Relaxed structures from a DFT study of a Ga vacancy near the interface of SiO2 on the polar faces of Al0.25Ga0.75N

They can include metastable forms and reference structures, such as a clean host or a free molecule. Learned potentials proposed many of the starting structures, and made any amorphous part.

A periodic cell (Al40Ga117H12N150O146Si66, charge +2, net moment 1 μB), relaxed in HSE06:
531
Lattice="11.0371 11.4701 0 -11.9201 11.4701 0 0.8757 -0.6175 24.9292" pbc="T T T"
N -2.968 7.165 0.497
N -9.164 8.83 0.457
N 2.332 8.825 0.485
N -3.401 18.625 0.5
N -6.845 11.058 0.599
N 4.641 11.05 0.643
N -2.062 4.143 0.714
N 0.179 6.434 0.736
N -6.043 7.924 0.696
N 5.451 7.923 0.741
N -2.496 15.611 0.699
N 2.873 17.174 0.722
N -0.256 17.901 0.713
N 3.32 5.712 0.773
N 0.616 14.847 0.848
N 5.814 16.347 0.76
N -5.665 16.363 0.79
N 1.048 3.382 0.888
N -0.703 9.55 0.858
N -3.682 10.312 0.861
N 7.792 10.288 0.905
N -10.025 11.878 0.896
N 1.459 11.873 0.882
N -1.533 12.59 0.933
N 6.795 13.347 0.919
N -4.688 13.369 0.881
N -1.159 21.023 0.887
N -1.102 1.109 0.982
N -7.776 14.161 0.98
N 3.711 14.152 0.966
Ga -1.172 7.702 1.242
Ga -7.369 9.293 1.216
Ga -1.602 19.16 1.227
Ga -3.436 5.399 1.258
Ga 1.935 7.027 1.293
Ga -4.245 8.501 1.307
Ga 7.262 8.469 1.328
Ga 4.116 9.287 1.251
Al -10.41 10.056 1.283
Al 1.073 10.054 1.286
Ga -8.16 12.311 1.323
Ga 3.314 12.312 1.327
Ga -0.739 16.15 1.327
Ga -3.865 16.86 1.254
Ga 1.506 18.494 1.259
Ga -2.455 2.384 1.431
Ga -0.312 4.69 1.36
Al 5.041 6.175 1.42
Al -1.975 10.842 1.436
Ga -5.115 11.544 1.351
Ga 6.367 11.529 1.397
Ga -2.893 13.843 1.401
Ga 2.366 15.434 1.422
Al 4.596 17.634 1.377
Al 0.602 1.642 1.482
Ga 2.8 3.968 1.458
Al 9.487 10.836 1.485
Al 0.165 13.111 1.454
Ga -5.999 14.632 1.518
Ga 5.481 14.631 1.515
N -1.189 7.713 3.224
N -7.36 9.226 3.222
N 1.129 9.973 3.212
N 1.558 18.478 3.249
N -1.607 19.166 3.218
N 0.667 21.447 3.21
N -0.296 4.686 3.307
N -3.429 5.443 3.252
N 5.046 6.257 3.348
N 1.993 7.013 3.284
N 7.24 8.414 3.318
N -4.306 8.478 3.26
N 4.159 9.214 3.293
N -2.018 10.781 3.312
N -5.136 11.555 3.306
N -8.185 12.328 3.302
N 3.295 12.324 3.302
N 0.197 13.104 3.32
N -2.934 13.856 3.346
N -0.722 16.141 3.274
N -3.847 16.903 3.261
N 4.584 17.682 3.28
N 0.626 1.634 3.351
N 2.826 4.011 3.397
N 9.416 10.761 3.382
N 6.357 11.516 3.375
N 8.542 13.866 3.378
N -5.996 14.685 3.434
N 5.485 14.662 3.431
N 2.384 15.464 3.359
Ga -0.229 17.923 3.849
Ga -2.077 4.208 3.934
Al 3.288 5.766 3.933
Ga 0.178 6.479 3.885
Ga -2.954 7.218 3.897
Al -6.042 7.985 3.862
Al 5.509 8.018 3.897
Al 2.406 8.755 3.897
Ga -0.68 9.492 3.861
Ga 7.642 10.19 3.943
Ga -3.807 10.267 3.91
Ga -6.894 11.017 3.916
Ga 4.567 11.032 3.943
Ga -9.959 11.792 3.878
Ga 1.514 11.792 3.876
Ga -1.582 12.577 3.92
Ga 9.88 12.58 3.942
Ga 3.691 14.128 3.949
Ga 0.613 14.89 3.936
Ga -2.489 15.645 3.902
Al -5.568 16.45 3.921
Al 5.894 16.441 3.922
Al 2.843 17.215 3.902
Al 1.959 20.224 3.874
Ga -1.119 20.949 3.85
Ga 1.04 3.435 3.957
Ga -4.698 13.335 3.963
Ga 6.782 13.334 3.98
Ga -7.785 14.126 3.955
Ga -3.313 18.626 3.963
N 3.312 5.815 5.841
N -6.058 8.028 5.776
N 2.436 8.744 5.826
N -0.692 9.506 5.812
N -9.993 11.795 5.826
N 1.485 11.811 5.824
N -2.445 15.66 5.85
N 5.895 16.44 5.819
N -5.536 16.502 5.816
N 2.804 17.23 5.806
N -0.227 17.893 5.824
N 1.962 20.209 5.802
N -1.183 20.918 5.8
N 1.006 3.439 5.889
N -2.029 4.2 5.882
N 0.211 6.45 5.861
N -2.944 7.244 5.851
N -3.852 10.31 5.869
N -6.881 11.013 5.882
N 4.546 11.054 5.907
N 9.833 12.514 5.881
N -1.599 12.574 5.857
N -4.726 13.317 5.899
N 6.753 13.279 5.916
N -7.79 14.136 5.895
N 3.676 14.134 5.889
N 0.573 14.9 5.867
N 5.657 8.248 5.976
N 7.381 10.039 6.042
Al 1.945 6.994 6.437
Al -7.331 9.257 6.443
Ga -2.046 10.774 6.442
Ga -2.933 13.852 6.444
Al -0.708 16.146 6.428
Ga -3.75 16.964 6.434
Al 1.501 18.453 6.406
Ga -1.666 19.112 6.352
Ga 0.61 21.479 6.444
Ga 0.609 1.606 6.469
Ga 2.8 3.974 6.456
Al -0.288 4.697 6.458
Ga -3.391 5.464 6.519
Ga -1.167 7.741 6.464
Ga -4.298 8.508 6.493
Al 4.093 9.349 6.505
Ga 1.047 10.043 6.465
Ga 9.448 10.704 6.477
Al -5.154 11.558 6.476
Al 6.221 11.593 6.528
Ga -8.221 12.312 6.473
Ga 3.212 12.356 6.492
Ga 0.167 13.091 6.469
Ga 8.537 13.86 6.465
Ga -6.001 14.669 6.481
Ga 5.453 14.666 6.491
Ga 2.345 15.442 6.452
Ga 4.579 17.722 6.498
Ga 5.094 6.265 6.557
N 6.804 8.857 6.644
N 6.966 8.665 8.021
N -0.297 4.674 8.338
N 1.927 6.976 8.332
N -0.74 16.143 8.31
N 1.482 18.444 8.306
N -1.671 19.244 8.312
N 0.64 1.58 8.407
N 2.81 3.937 8.385
N -1.203 7.779 8.409
N -7.308 9.241 8.356
N 4.118 9.282 8.384
N 1.046 10.112 8.428
N -2.049 10.774 8.377
N 9.426 10.77 8.375
N -5.168 11.588 8.371
N 6.267 11.629 8.394
N -8.256 12.364 8.424
N 3.201 12.386 8.441
N 0.195 13.059 8.412
N -2.952 13.863 8.36
N 8.526 13.861 8.377
N -6.054 14.721 8.428
N 5.411 14.719 8.441
N 2.359 15.408 8.386
N -3.889 16.941 8.388
N 0.607 21.563 8.402
N -3.447 5.451 8.469
N -6.425 6.258 8.491
N 5.066 6.274 8.504
N -4.35 8.489 8.457
Ga 0.11 6.469 8.945
Ga 2.33 8.775 8.943
Ga 7.633 10.368 8.929
Al -7.807 14.155 8.927
Al 3.661 14.172 8.949
Ga -0.318 17.936 8.89
Ga 1.937 20.24 8.905
Ga 1.028 3.398 9.029
Ga -2.066 4.178 9.017
Ga 3.257 5.696 9.037
Ga -3.828 10.29 8.996
Ga -6.924 11.049 9.018
Al -9.97 11.842 9.035
Ga -1.621 12.574 8.966
Ga 9.864 12.591 8.966
Ga -4.72 13.384 9.011
Ga 6.752 13.427 9.033
Ga 0.588 14.868 9.028
Ga -2.495 15.63 8.983
Ga 2.83 17.168 9.028
Ga -3.348 18.66 9.018
Ga -2.97 7.249 9.104
Al -6.061 8.019 9.146
Al 5.334 8.044 9.097
Ga -0.721 9.548 9.086
Ga 4.511 11.088 9.059
Al 1.493 11.858 9.062
Al -5.6 16.432 9.121
Al 5.872 16.441 9.137
Ga -1.147 21.005 9.053
N 7.661 10.283 10.829
N -7.841 14.205 10.76
N 3.631 14.218 10.781
N -0.318 17.985 10.811
N 1.902 20.168 10.836
N -2.053 4.109 10.922
N 0.145 6.493 10.864
N 2.336 8.698 10.871
N -3.794 10.303 10.909
N -1.635 12.599 10.863
N 9.84 12.583 10.86
N -2.506 15.596 10.89
N -3.442 18.746 10.921
N 0.983 3.31 10.969
N 3.193 5.736 11.006
N -2.953 7.252 11.042
N -6.96 11.03 11.003
N 4.504 11.048 11.021
N -9.937 11.861 10.979
N 1.54 11.877 11.009
N -4.679 13.396 10.955
N 6.799 13.4 10.971
N 0.531 14.799 10.969
N 2.74 17.211 11.007
N -1.109 21.053 11.039
N -6.148 8.089 11.134
N 5.33 8.104 11.067
N -0.666 9.595 11.082
N -5.614 16.414 11.068
N 5.862 16.415 11.095
Al 1.858 6.96 11.201
Al 1.409 18.437 11.159
Al 0.539 1.539 11.537
Ga -0.291 4.675 11.519
Ga 9.409 10.83 11.516
Ga -5.138 11.589 11.509
Ga 6.332 11.596 11.485
Ga -8.125 12.478 11.488
Ga 3.345 12.504 11.538
Al 0.087 13.028 11.55
Al 8.571 13.847 11.545
Al -2.912 13.851 11.526
Ga -0.74 16.164 11.496
Ga 2.738 3.893 11.639
Ga 7.183 8.56 11.628
Al -7.55 9.341 11.65
Ga -10.309 10.06 11.563
Ga 1.155 10.073 11.589
Ga -2.063 10.847 11.552
Ga -6.111 14.555 11.566
Ga 5.363 14.571 11.583
Ga 2.287 15.383 11.647
Ga -3.778 16.891 11.619
Ga -3.326 5.417 11.661
Ga -1.16 7.748 11.743
Ga -4.271 8.554 11.677
Al 3.916 9.362 11.655
Ga -1.622 19.224 11.677
Ga 4.96 6.227 11.77
Ga 4.517 17.702 11.798
O -6.862 13.468 13.015
O 4.603 13.454 13.026
O 0.232 0.927 13.142
O -8.821 9.729 13.096
O 2.688 9.76 13.113
H 2.803 3.791 13.16
O -0.095 5.146 13.25
O 6.499 11.385 13.242
O -0.23 12.432 13.158
O -2.62 13.631 13.215
O 8.873 13.592 13.226
H 2.334 15.259 13.169
O -0.535 16.681 13.215
H -1.542 19.31 13.205
H -0.939 7.854 13.26
O -5 11.413 13.275
O -3.211 16.812 13.318
O -2.781 5.252 13.366
O -3.958 8.935 13.438
O 7.524 8.915 13.383
O 4.973 6.09 13.592
O 4.526 17.524 13.618
O 9.079 11.026 13.66
O -2.418 11.067 13.704
Si 9.859 12.54 13.926
Si -1.645 12.578 13.935
Si -4 10.424 14.028
Si 7.497 10.399 13.996
Si -1.397 5.229 14.184
Si -1.834 16.758 14.155
O 3.236 7.689 14.606
Si 4.746 13.736 14.645
Si -6.725 13.752 14.63
O 2.833 19.176 14.634
Si -8.491 9.283 14.684
Si 3.003 9.274 14.689
O -5.556 14.901 14.746
O 5.928 14.868 14.768
Si 4.124 6.363 14.94
O 4.409 10.005 14.924
O -7.119 10.077 14.906
Si 3.693 17.833 14.964
O -8.2 14.18 15.134
O -1.321 3.977 15.195
O 3.002 5.214 15.2
O -1.386 6.533 15.173
O 3.279 14.183 15.151
O -1.758 15.497 15.156
O 2.556 16.698 15.233
O -1.831 18.049 15.16
O -0.846 1.437 15.458
O -4.579 10.483 15.545
O 6.934 10.47 15.516
O -6.307 12.501 15.546
O 5.157 12.461 15.53
O -1.315 12.959 15.463
O 1.15 3.223 15.662
O 0.702 14.722 15.657
Si 2.679 3.745 15.806
O -9.615 9.543 15.814
O 1.896 9.553 15.829
Si -6.121 10.931 15.849
Si 5.388 10.9 15.846
Si 2.236 15.223 15.819
O -3.728 5.575 15.883
O -4.171 17.067 15.854
Si -0.412 2.932 15.989
Si -0.866 14.453 15.975
Si -4.81 15.558 16.04
Si 6.673 15.534 16.06
O -6.436 6.575 16.328
O 5.027 6.584 16.305
Si -2.535 6.653 16.285
Si -2.984 18.142 16.275
O -2.833 8.252 16.515
O 8.628 8.265 16.521
O -0.548 9.639 16.646
O -3.791 14.496 16.701
O 7.688 14.471 16.728
O -1.01 21.118 16.658
O 5.475 15.733 17.134
O -6.003 15.753 17.118
Si 0.974 9.385 17.172
Si 0.518 20.857 17.169
Si -1.998 9.379 17.345
O -6.6 10.585 17.342
O 4.938 10.565 17.349
O 2.952 3.804 17.373
Si 9.462 9.386 17.36
O 2.5 15.261 17.388
O -1.316 14.565 17.536
O -0.861 3.034 17.55
Si 5.573 5.774 17.64
O -2.859 10.73 17.609
O 8.592 10.73 17.637
O -2.021 6.164 17.739
Si 5.14 17.227 17.658
O -2.471 17.638 17.724
O 1.09 7.927 17.915
O 0.635 19.4 17.917
Si -2.866 14.445 18.041
Si -2.413 2.954 18.061
O -10.05 10.53 18.239
O 1.435 10.524 18.249
O -4.566 6.262 18.485
O 6.905 6.285 18.464
Si 3.123 4.608 18.74
O 4.374 5.641 18.702
O 3.936 17.097 18.716
O -1.596 8.91 18.845
O -3.046 13.058 18.823
Si 2.68 16.071 18.751
Si -3.057 5.762 18.917
Si -6.539 11.008 18.902
Si 4.945 11.003 18.905
Si -3.439 11.506 18.931
O 8.435 13.051 18.864
Si -3.511 17.244 18.903
O -2.052 20.379 18.857
O 1.819 5.531 18.994
Si 8.03 11.505 18.968
O -3.367 15.632 19.041
O 1.382 17.004 18.999
O -2.899 4.151 19.053
O 4.048 12.343 19.103
O -7.415 12.357 19.129
O -5.008 11.38 19.154
O 6.462 11.396 19.203
Si 1.383 7.06 19.281
Si 0.937 18.532 19.281
O 3.406 3.423 19.789
O -7.022 9.723 19.788
O 4.459 9.716 19.786
Si -10.229 11.091 19.763
Si 1.256 11.08 19.775
O 2.961 14.884 19.8
O 2.111 1.169 19.967
O 2.611 7.799 20.023
O 1.673 12.628 19.982
O 2.161 19.279 20.023
Si -8.327 13.319 20.077
Si 3.156 13.308 20.072
Si -1.524 9.838 20.18
Si 9.954 9.837 20.191
O -2.799 10.806 20.246
O -0.269 10.842 20.209
O 11.203 10.849 20.199
O -2.576 6.475 20.279
O 0.094 6.904 20.273
O 8.672 10.795 20.276
O -3.027 17.956 20.266
O -0.354 18.367 20.269
Si -8.203 9.103 20.714
Si 3.283 9.09 20.717
O 2.165 10.25 20.82
O -9.321 10.264 20.811
Si -1.304 7.122 21.046
Si -1.752 18.592 21.039
O -1.473 8.711 21.318
O -1.904 20.18 21.328
O 3.926 13.341 21.491
O -7.582 13.367 21.51
O -6.121 11.229 22.106
O 5.381 11.207 22.12
O 3.666 8.64 22.24
O -7.834 8.663 22.244
O -1.838 17.921 22.549
O -1.377 6.458 22.558
Si -6.674 12.639 22.605
Si 4.824 12.624 22.599
O -5.323 8.635 23.18
O 6.156 8.637 23.232
O 4.939 15.665 23.23
O 5.379 4.216 23.263
O 0.017 4.273 23.321
O 1.601 7.292 23.284
O -0.432 15.76 23.304
O 1.129 18.781 23.268
O -1.262 1.902 23.43
O -2.675 4.096 23.414
O 2.783 4.682 23.408
O -4.067 6.246 23.411
O -5.485 13.42 23.393
O -1.692 13.386 23.395
O 6.008 13.405 23.391
O -3.124 15.577 23.429
O 2.34 16.164 23.351
O -4.518 17.717 23.434
Ga -5.442 10.375 23.527
O 1.128 12.32 23.521
O 1.551 0.872 23.558
O 4.686 6.62 23.606
O -2.742 8.318 23.595
O 8.738 8.312 23.619
Si 2.748 8.358 23.563
O -1.125 10.331 23.649
Ga 6.04 10.379 23.563
O -3.698 10.901 23.598
O 4.252 18.08 23.554
Si 2.275 19.848 23.557
Ga 1.218 5.557 23.706
Si -2.51 6.733 23.681
O 2.057 9.839 23.707
O -9.455 9.859 23.71
O 10.353 10.32 23.692
O 7.785 10.897 23.65
O 3.709 12.117 23.746
Ga -4.887 15.184 23.745
Ga 6.597 15.179 23.729
Ga 0.782 17.035 23.678
Si -2.955 18.194 23.684
Si -1.25 3.451 23.824
Si -5.312 7.231 23.847
O -7.785 12.13 23.754
Si -1.69 14.927 23.81
Si 3.79 16.542 23.847
Ga -0.191 0.57 23.916
Si 4.229 5.077 23.896
Si 6.166 7.23 23.887
Ga -0.621 12.047 23.875
Si -2.599 9.844 24.019
Si 2.305 11.397 24.049
Si 8.879 9.831 24.056
Si -9.187 11.412 24.064
H 1.958 2.745 24.794
H 0.121 9.028 24.767
H -3.858 12.722 24.787
H 7.634 12.687 24.824
H 1.524 14.206 24.753
H -0.356 20.527 24.799
H -6.808 13.584 24.896
H 4.691 13.565 24.882
